Computed values

Crystal; Symmetry; Case; measured; Theory; Remark; Result
cubic NaIn4PbSb3; No. 215; start: HSE06; -; G0W0 from HSE06 with spin-orbit coupling; -; "energy margin of the topological classification (G0W0) 0.87 eV; E_inv (G0W0, negative for inverted bands) -0.87 eV; lasting inversion energy from one-shot GW -0.87 eV"
trigonal PbRuTeO6; No. 163; -; -; r2SCAN+rVV10; -; cell volume per atom 14.1 A^3/atom
orthorhombic SrCuZnF7; No. 74; -; -; DFT (r2SCAN); -; "maximum on-site magnetic moment 1.16 μB; magnetisation μ0M 0.00 T; energy by which FM order is favored over the best competing order -84 meV per magnetic atom"
monoclinic Mo2SiO6; No. 4; -; -; DFT (r2SCAN); -; "density ρ 4.91 g/cm3; energy above the convex hull of competing phases 48 meV/atom; cohesive energy per atom 6.03 eV per atom; electronic DOS g(EF) 0.11 per eV per atom"
monoclinic Mo3As5; No. 12; -; -; r2SCAN+rVV10; -; cell volume per atom 17.1 A^3/atom
Ag2MnCO2F6; C2/m; -; -; DFT (r2SCAN); the magnetic order is undecided; "maximum on-site magnetic moment 2.49 μB; magnetisation μ0M 0.22 T; energy by which FM order is favored over the best competing order 0.0 meV per magnetic atom"
orthorhombic AuV3O6; No. 36; -; -; r2SCAN+U; -; cell volume per atom 11.0 A^3/atom
BaMg2Sb2; P-3m1; -; density 4.47 g/cm³ (Al2CaSi2 type, X-ray density); SCAN; -; density ρ 4.41 g/cm3
CaTi2CN2; P-3m1; (01-13) surface; -; DFT (r2SCAN); -; E_surf 1.44 J/m2
cubic NaEuNb2O6; No. 225; -; -; DFT (r2SCAN); -; "density ρ 5.97 g/cm3; energy above the convex hull of competing phases 9 meV/atom; cohesive energy per atom 6.24 eV per atom; electronic DOS g(EF) 0.23 per eV per atom"
PI3; P63; -; -; diffusion Monte Carlo on cohesion (with LDA's fixed nodes, against r2SCAN); -; DMC correction to the cohesive energy -0.04 eV per atom
SrCu4O3; Pmmm; -; -; DFT (r2SCAN); -; cell volume per atom 12.7 A^3/atom